| Compound | Method | Remark | Result |
|---|---|---|---|
| gas-phase reaction [Mg(SH)2]2 → 2 Mg(SH)2 | ωB97M(2)//PBE0-D3(BJ) | not checked against measurements | dissociation enthalpy (T = 298 K) 177.7 kJ/mol |
| gas-phase reaction [Nb(NMe2)5]2 → 2 Nb(NMe2)5 | ωB97M(2)//PBE0-D3(BJ) | not checked against measurements; the dimer is a loose pair | dissociation enthalpy (T = 298 K) 30.6 kJ/mol |
| the gas-phase reaction [BeMe2]2 → 2 BeMe2 | PBE0-D3(BJ) | not checked against measurements | dissociation enthalpy (T = 298 K) 83.3 kJ/mol; reaction entropy at 298 K and 1 bar 155 J/(mol K) |
| gas-phase reaction [WCl5]2 → 2 WCl5 | r2SCAN-D4//PBE0-D3(BJ) | not checked against measurements; a ground state's spin is unsure; spin-orbit coupling is treated only roughly | dissociation enthalpy (T = 298 K) 64.4 kJ/mol |
| gas-phase reaction [RuCp(CO)2]2 → 2 RuCp(CO)2 | ωB97M(2)//PBE0-D3(BJ) | not checked against measurements | dissociation enthalpy (T = 298 K) 243.3 kJ/mol |
| gas-phase reaction [SnI2]2 → 2 SnI2 | PBE0-D3(BJ) | - | dissociation enthalpy (T = 298 K) 114.0 kJ/mol; reaction entropy at 298 K and 1 bar 180 J/(mol K) |
| the gas-phase reaction [BMe2(SMe)]2 → 2 BMe2(SMe) | CCSD(T)//PBE0-D3(BJ) | not checked against measurements | dissociation enthalpy (T = 298 K) 39.7 kJ/mol |
| gas-phase reaction [Mg(SiH3)2]2 → 2 Mg(SiH3)2 | ωB97M(2)//PBE0-D3(BJ) | not checked against measurements | dissociation enthalpy (T = 298 K) 87.5 kJ/mol |
| gas-phase reaction [La(OtBu)3]2 → 2 La(OtBu)3 | r2SCAN-D4//PBE0-D3(BJ) | not checked against measurements | dissociation enthalpy (T = 298 K) 219.2 kJ/mol |
| gas-phase reaction [Sc(OSiMe3)3]2 → 2 Sc(OSiMe3)3 | ωB97M-V//PBE0-D3(BJ) | not checked against measurements | dissociation enthalpy (T = 298 K) 310.7 kJ/mol; free energy change ΔG for the reaction at 298 K, 1 bar 218 kJ/mol; free energy change ΔG for the reaction at 500 K, 1 bar 153 kJ/mol; free energy change ΔG for the reaction at 700 K, 1 bar 90 kJ/mol |
| gas-phase reaction [MoH4]2 → 2 MoH4 | ωB97M-V//PBE0-D3(BJ) | not checked against measurements; spin-contaminated | dissociation enthalpy (T = 298 K) 189.0 kJ/mol; free energy change ΔG for the reaction at 298 K, 1 bar 149 kJ/mol; free energy change ΔG for the reaction at 500 K, 1 bar 121 kJ/mol; free energy change ΔG for the reaction at 700 K, 1 bar 95 kJ/mol |
| gas-phase reaction [Ga(iPr)3]2 → 2 Ga(iPr)3 | r2SCAN-D4//PBE0-D3(BJ) | the dimer is a loose pair | dissociation enthalpy (T = 298 K) 30.1 kJ/mol |
| gas-phase reaction [AlF3]2 → 2 AlF3 | CCSD(T)//PBE0-D3(BJ) | - | dissociation enthalpy (T = 298 K) 207.6 kJ/mol |
| gas-phase reaction Cu3I3 → 3 CuI | ωB97M(2)//PBE0-D3(BJ) | not checked against measurements | ΔH_298 of dissociation 567.5 kJ/mol |
| gas-phase reaction [WOF4]2 → 2 WOF4 | r2SCAN-D4//PBE0-D3(BJ) | not checked against measurements | dissociation enthalpy (T = 298 K) 57.4 kJ/mol |
| gas-phase reaction Ru2O2F8 → 2 RuOF4 | PBE0-D3(BJ) | not checked against measurements | ΔH_298 of dissociation 14.5 kJ/mol; reaction entropy at 298 K and 1 bar 135 J/(mol K) |
| gas-phase reaction [ZnMeI]2 → 2 ZnMeI | CCSD(T)//PBE0-D3(BJ) | not checked against measurements | dissociation enthalpy (T = 298 K) 51.4 kJ/mol |
| gas-phase reaction [GaBr3]2 → 2 GaBr3 | CCSD(T)//PBE0-D3(BJ) | - | dissociation enthalpy (T = 298 K) 85.5 kJ/mol |
| the gas-phase reaction Al2I6 → 2 AlI3 | r2SCAN-D4//PBE0-D3(BJ) | not checked against measurements | ΔH_298 of dissociation 97.4 kJ/mol |
| gas-phase reaction [Zr(SMe)4]2 → 2 Zr(SMe)4 | r2SCAN-D4//PBE0-D3(BJ) | not checked against measurements | dissociation enthalpy (T = 298 K) 168.2 kJ/mol |
| gas-phase reaction [GaH2(OEt)]2 → 2 GaH2(OEt) | r2SCAN-D4//PBE0-D3(BJ) | not checked against measurements | dissociation enthalpy (T = 298 K) 193.3 kJ/mol |
| the gas-phase reaction [InMe2(NEt2)]2 → 2 InMe2(NEt2) | ωB97M-V//PBE0-D3(BJ) | not checked against measurements | dissociation enthalpy (T = 298 K) 214.1 kJ/mol; free energy change ΔG for the reaction at 298 K, 1 bar 144 kJ/mol; free energy change ΔG for the reaction at 500 K, 1 bar 101 kJ/mol; free energy change ΔG for the reaction at 700 K, 1 bar 60 kJ/mol |
| gas-phase reaction [BHMe2]2 → 2 BHMe2 | ωB97M-V//PBE0-D3(BJ) | not checked against measurements | dissociation enthalpy (T = 298 K) 95.3 kJ/mol; free energy change ΔG for the reaction at 298 K, 1 bar 34 kJ/mol; free energy change ΔG for the reaction at 500 K, 1 bar -7 kJ/mol; free energy change ΔG for the reaction at 700 K, 1 bar -47 kJ/mol |
| gas-phase reaction [BCl3]2 → 2 BCl3 | ωB97M-V//PBE0-D3(BJ) | not checked against measurements; the dimer is a loose pair | dissociation enthalpy (T = 298 K) 8.8 kJ/mol; free energy change ΔG for the reaction at 298 K, 1 bar -28 kJ/mol; free energy change ΔG for the reaction at 500 K, 1 bar -59 kJ/mol; free energy change ΔG for the reaction at 700 K, 1 bar -90 kJ/mol |
| gas-phase reaction [La(vinyl)3]2 → 2 La(vinyl)3 | PBE0-D3(BJ) | not checked against measurements | dissociation enthalpy (T = 298 K) 186.0 kJ/mol; reaction entropy at 298 K and 1 bar 209 J/(mol K) |
| gas-phase reaction [La(nPr)3]2 → 2 La(nPr)3 | r2SCAN-D4//PBE0-D3(BJ) | not checked against measurements | dissociation enthalpy (T = 298 K) 172.8 kJ/mol |
| gas-phase reaction [SnMe2]2 → 2 SnMe2 | ωB97M-V//PBE0-D3(BJ) | - | dissociation enthalpy (T = 298 K) 116.8 kJ/mol; free energy change ΔG for the reaction at 298 K, 1 bar 70 kJ/mol; free energy change ΔG for the reaction at 500 K, 1 bar 36 kJ/mol; free energy change ΔG for the reaction at 700 K, 1 bar 2 kJ/mol |
| gas-phase reaction [ZnBr2]2 → 2 ZnBr2 | ωB97M(2)//PBE0-D3(BJ) | not checked against measurements | dissociation enthalpy (T = 298 K) 81.9 kJ/mol |
| gas-phase reaction [Pb(OMe)2]2 → 2 Pb(OMe)2 | ωB97M(2)//PBE0-D3(BJ) | not checked against measurements | dissociation enthalpy (T = 298 K) 174.1 kJ/mol |
| gas-phase reaction [SbF3]2 → 2 SbF3 | ωB97M-V//PBE0-D3(BJ) | not checked against measurements; the dimer is a loose pair | dissociation enthalpy (T = 298 K) 46.3 kJ/mol; free energy change ΔG for the reaction at 298 K, 1 bar 3 kJ/mol; free energy change ΔG for the reaction at 500 K, 1 bar -30 kJ/mol; free energy change ΔG for the reaction at 700 K, 1 bar -63 kJ/mol |
| gas-phase reaction [GaH3]2 → 2 GaH3 | ωB97M-V//PBE0-D3(BJ) | not checked against measurements | dissociation enthalpy (T = 298 K) 97.5 kJ/mol; free energy change ΔG for the reaction at 298 K, 1 bar 56 kJ/mol; free energy change ΔG for the reaction at 500 K, 1 bar 28 kJ/mol; free energy change ΔG for the reaction at 700 K, 1 bar 0.0 kJ/mol |
| gas-phase reaction [V(NEtMe)4]2 → 2 V(NEtMe)4 | ωB97M(2)//PBE0-D3(BJ) | not checked against measurements; a ground state's spin is unsure; the dimer is a loose pair | dissociation enthalpy (T = 298 K) 20.2 kJ/mol |